* Cr2P2O7 (C2/m): PBEsol+SOC total magnetic moment per atom 0.73 μB per atom
* Rb3CrTe4 (I-43m): HSE06 total magnetic moment per atom 0.12 μB per atom
* Ta2CrMn3 (R-3m), spins 120° order: PBEsol total magnetic moment per atom 0.00 μB per atom
* U2RhMg8 (P4/mmm): HSE06 total magnetic moment per atom 0.60 μB per atom
* CrNi2Ga (P4/mmm): HSE06 total magnetic moment per atom 1.17 μB per atom
* orthorhombic Nb3WCo2Ge3 (Amm2): r2SCAN total magnetic moment per atom 0.15 μB per atom
* orthorhombic NbMoIr2Co4 (Cmmm): r2SCAN total magnetic moment per atom 0.30 μB per atom
* orthorhombic Fe2Au5Si (Pbam): optB86b-vdW (remark: not the ground state) total magnetic moment per atom 0.73 μB per atom
* monoclinic C6H14Cl4CoSb2 (P2_1/c): B1WC total magnetic moment per atom 0.11 μB per atom
* monoclinic Cr3WTi2C6 (C2/m), uniaxial strain ∥ [010]: -3%: PBEsol total magnetic moment per atom 0.16 μB per atom
* orthorhombic Cr2Co3Ir3 (Fmmm): HSE06 (remark: doubtful: the cell isn't fully relaxed) total magnetic moment per atom 1.52 μB per atom
* tetragonal Hf4FeZn3 (P4/mmm), AFM, alternating (001) planes: HSE06 total magnetic moment per atom 0.00 μB per atom
* cubic FeZn6 (Fm-3m): LDA total magnetic moment per atom 0.12 μB per atom
* Pd9NiAg2 (P4/mmm), -3% biaxial strain in the (001) plane, other dimensions held: TM (remark: doubtful: the k-mesh, or the interpolation on it, may be too coarse) total magnetic moment per atom 0.13 μB per atom
* cubic HfV (Pm-3m), parallel magnetic moments: WC total magnetic moment per atom 0.74 μB per atom
* rhombohedral Cr3MnSe8 (R-3m), (0001) in-plane biaxial strain of -1.5%: HSE06 total magnetic moment per atom 0.84 μB per atom